DFT results

LDA run on monoclinic TaW2SnS8 (Cm), free-standing 2D crystal, 1 ML finished: vacuum work function = 6.1 eV
r²SCAN run on monoclinic LiLa2RuO6 (C2/m), Re_{Ru}, 1 out of 4 (remark: not the ground state; doubtful) finished: substitution energy E_sub = -1.8 eV